Q: What does DFT-r2SCAN give for a Hf5 N6 Zr1(010) slab (C2/m)?
A: The work function is 2.15 eV.

Q: What does DFT-r2SCAN give for a Cu2 Ga1 Pt1(111) slab (P4/mmm)?
A: The work function is 4.91 eV.

Task: estimate the DFT-r2SCAN result for the (110) surface of ScRh2Tl (Fm-3m).
Answer: work function 4.15 eV

Task: estimate the r2SCAN+rVV10 result for a Bi4 Pb5(101) slab (C2/m).
Answer: work function 3.89 eV

Task: estimate the DFT-r2SCAN result for an Ag4 In1 Li4(110) slab (I4/mmm).
Answer: work function 3.48 eV

Q: What does DFT-r2SCAN give for a Ba1 Rh3 Si2(101) slab (Imma)?
A: The work function is 2.89 eV.

Task: estimate the r2SCAN+rVV10 result for a Nb1 Ru2 Sc1(211) slab (Fm-3m).
Answer: work function 3.61 eV

Q: What does DFT-r2SCAN give for a Eu1 In2(20-23) slab (P6<sub>3</sub>/mmc)?
A: The work function is 3.50 eV.

Task: estimate the DFT-r2SCAN result for a Ge4 Ni6 Sc1(01-12) slab (R-3m).
Answer: work function 4.31 eV

Q: What does DFT-PBEsol give for a Ge4 Sc2 Zr3(001) slab (P2<sub>1</sub>/c)?
A: The work function is 3.67 eV.

Q: What does DFT-r2SCAN give for a Fe3 Si2 Zr1(20-1) slab (C2/m)?
A: The work function is 3.62 eV.

Task: estimate the DFT-r2SCAN result for an Ag1 Rh5 Zn6(101) slab (Immm).
Answer: work function 4.38 eV

Task: estimate the rev-vdW-DF2 result for the (10-11) surface of SbTe2 (P-3m1).
Answer: work function 4.80 eV

Q: What does DFT-r2SCAN give for a B2 Nb1 Ni1(210) slab (Pnma) (without spin polarization)?
A: The work function is 4.66 eV.

Q: What does DFT-r2SCAN give for a Mo2 Nb3 Ti4(012) slab (P-1)?
A: The work function is 4.29 eV.

Task: estimate the DFT-r2SCAN result for a Hf2 N4 Zr3(10-3) slab (C2/m).
Answer: work function 2.81 eV